{"compound": "first intermediate in the aqueous cleavage of the Ge-Ge bond of GeH3-GeH3 (a cluster model of germanium) by F⁻ with NH4⁺", "system": "3 further explicit waters, etchant at 1 mol/L, its parts already together, direct path with no adduct; at this point: with the bond broken and a new group on the center", "method": "ωB97M-V/SMD//B3LYP-D4", "Ge-Ge Wiberg bond order (bond to the leaving group)": 0.08, "intrinsic atomic orbital charge on the central Ge [e]": 0.81, "intrinsic atomic orbital charge on the leaving Ge [e]": -0.32, "Ge-F Wiberg bond order (new bond)": 0.50}
{"compound": "third transition state in the aqueous oxidation of the Ge-Ge bond of GeH2(OH)-GeH3 (a cluster model of germanium) by H2O2 with HCl", "system": "3 further explicit waters, etchant at 1 mol/L, its parts already together, multistep oxidation; at this point: 2 Ge-O bonds form, Ge-Ge breaks and O-O breaks", "method": "ωB97M-V/SMD//B3LYP-D4", "remark": "probably too high, as this functional overestimates saddles with a long O-O bond", "Ge-Ge Wiberg bond order (bond to the leaving group)": 0.69, "intrinsic atomic orbital charge on the central Ge [e]": 0.77, "intrinsic atomic orbital charge on the leaving Ge [e]": 0.36, "Ge-O Wiberg bond order (forming bond)": 0.07}
{"compound": "transition state in the aqueous oxidation of the Ge-Ge bond of GeH2(GeH3)-GeH3 (a cluster model of germanium) by H2O2 with HF", "system": "3 further explicit waters, etchant at 1 mol/L, its parts already together, one-step oxidation; at this point: 2 Ge-O bonds form, Ge-Ge breaks, O-O breaks and 2 H transfers", "method": "ωB97M-V/SMD//B3LYP-D4", "remark": "probably too high, as this functional overestimates saddles with a long O-O bond", "Ge-Ge Wiberg bond order (bond to the leaving group)": 0.71, "intrinsic atomic orbital charge on the central Ge [e]": 0.25, "intrinsic atomic orbital charge on the leaving Ge [e]": 0.38, "Ge-O Wiberg bond order (forming bond)": 0.24}
{"compound": "third transition state in the aqueous oxidation of the Ge-Ge bond of GeH(GeH3)(OH)-GeH3 (a cluster model of germanium) by H2SO5", "system": "3 further explicit waters, etchant at 1 mol/L, its parts already together, multistep oxidation; at this point: 2 Ge-O bonds form, Ge-Ge breaks and O-O breaks", "method": "ωB97M-V/SMD//B3LYP-D4", "remark": "probably too high, as this functional overestimates saddles with a long O-O bond", "Ge-Ge Wiberg bond order (bond to the leaving group)": 0.71, "intrinsic atomic orbital charge on the central Ge [e]": 0.60, "intrinsic atomic orbital charge on the leaving Ge [e]": 0.34, "Ge-O Wiberg bond order (forming bond)": 0.05}